trigonal ordered W$_{0.5}$Mo$_{0.5}$S$_{1.5}$Te$_{0.5}$ (P3m1)
functional: DFT-PBEsol
remark: doubtful: it includes the strain energy of another functional's geometry
E$_{f}$: -0.69 eV/atom

Al2CoRh3Ni2 (Fmmm)
functional: N12
E$_{f}$: -0.45 eV/atom

cubic ZrIrLiAl (F$\bar{4}$3m)
functional: SevenNet-l3i5 (machine-learned potential)
E$_{f}$: -0.70 eV/atom

AgInTe2 (I-42m)
functional: DFT-r2SCAN
E$_{f}$: -0.30 eV/atom
measured: AgInTe2 (I-42d): formation enthalpy -123 kJ/mol, or -0.3187 eV/atom

monoclinic ordered SnTe$_{0.75}$S$_{0.5}$Se$_{0.75}$ (Cm)
functional: BEEF-vdW
remark: doubtful: it relaxed to a cell whose proportions differ from the given one's by over 8%
E$_{f}$: -0.24 eV/atom

rhombohedral Sr$_{2}$IrGe (R3m)
functional: OFR2
E$_{f}$: -0.52 eV/atom

tetragonal Nb$_{2}$VAu (P4/mmm)
functional: DFT-HSE06
remark: doubtful: it includes the strain energy of another functional's geometry
E$_{f}$: -0.06 eV/atom

orthorhombic SrSn$_{4}$Se$_{2}$S$_{3}$ (Immm)
functional: vdW-DF2
E$_{f}$: -0.89 eV/atom

orthorhombic HfTaCN (Pmma)
functional: DFT-PBEsol
E$_{f}$: -1.08 eV/atom

trigonal ordered In$_{0.5}$Ga$_{0.5}$As$_{0.25}$Sb$_{0.75}$ (P3m1)
functional: r2SCAN+SOC
E$_{f}$: -0.21 eV/atom

rhombohedral ordered Mg$_{0.4}$Hg$_{0.2}$Zn$_{0.4}$S (R3m)
functional: DFT-r2SCAN
E$_{f}$: -1.08 eV/atom

monoclinic ordered HfZrGe$_{0.5}$Si$_{0.5}$ (C2)
functional: BLYP
remark: doubtful: it includes the strain energy of another functional's geometry
E$_{f}$: -0.55 eV/atom

orthorhombic strontium molybdate(VI) (SrMoO$_{4}$) (Cmcm)
functional: DFT-PBEsol
E$_{f}$: -2.55 eV/atom
measured: SrMoO4 (I41/a): formation enthalpy -370.3 kcal/mol (298 K)

AgAu3Br3I (Cm)
functional: DFT-HSE06
E$_{f}$: -0.26 eV/atom

Hf2GaBi3 (P-4m2)
functional: AM05
E$_{f}$: -0.21 eV/atom

Rb2ZrClI2Br3 (Fmm2)
functional: DFT-PBEsol
E$_{f}$: -1.69 eV/atom

tetragonal Sc$_{2}$SbTe (P4/mmm)
functional: PET-OMAD-S (machine-learned potential)
E$_{f}$: -1.13 eV/atom

tetragonal ordered ZnS$_{0.5}$Se$_{0.25}$Te$_{0.25}$ (I$\bar{4}$2m)
functional: DFT (LDA)
E$_{f}$: -0.71 eV/atom

hexagonal Cd$_{3}$SeC$_{3}$ (P$\bar{6}$m2)
functional: DFT-PBEsol
E$_{f}$: 0.82 eV/atom

orthorhombic Na$_{2}$GeBr$_{3}$Cl (Amm2)
functional: revTPSS
E$_{f}$: -1.29 eV/atom

orthorhombic Zr$_{2}$VC$_{3}$ (Immm)
functional: DFT-HSE06
remark: doubtful: it includes the strain energy of another functional's geometry
E$_{f}$: -0.70 eV/atom

hexagonal Mg$_{3}$Sc$_{3}$Cu$_{2}$ (P$\bar{6}$2m)
functional: PET-OMat-S (machine-learned potential)
E$_{f}$: -0.13 eV/atom

Ta3NbAsP3 (Cm)
functional: DFT-HSE06
E$_{f}$: -1.03 eV/atom

BaLa2O2 (I4/mmm)
functional: MACE-MPA-0 (machine-learned potential)
E$_{f}$: -2.38 eV/atom